First-principles data

crystal; symmetry; theory; result
SrAu2SnSe4; I222, no. 23; r²SCAN+rVV10 and r²SCAN; "largest longitudinal e 0.47 C/m²; size of hydrostatic d 0.0 pC/N; largest longitudinal g 248 mV m/N; largest thickness coupling k2 3.7 %; largest clamped film e31f 0.87 C/m²; largest harvesting figure 4.7 GPa"
copper zinc silicon sulfide; Pmn21, no. 31; r²SCAN; "largest longitudinal e 0.21 C/m²; largest longitudinal d 1.8 pC/N; largest shear d 2.7 pC/N; size of hydrostatic d 0.3 pC/N; largest longitudinal g 21.7 mV m/N; largest thickness coupling k2 0.3 %"
SrNiF4; Cmc21, no. 36; r²SCAN+U and HSE06; "largest longitudinal e 0.88 C/m²; size of hydrostatic d 1.5 pC/N; largest longitudinal g 187 mV m/N; largest thickness coupling k2 7.5 %; largest shear thickness coupling k2 43.5 %; largest clamped film e31f 1.79 C/m²"
Pb3TiO5; P21, no. 4; r²SCAN; "largest longitudinal e 0.31 C/m²; largest longitudinal d 6.9 pC/N; largest shear d 15.3 pC/N; size of hydrostatic d 4.3 pC/N; largest longitudinal g 46.2 mV m/N; largest thickness coupling k2 1.2 %"